DFT results

InSr3N (Pm-3m) by r2SCAN+rVV10 -> volume per atom 29 Å³ per atom
ZnSc3C (Pm-3m) by r²SCAN -> volume per atom 18 Å³ per atom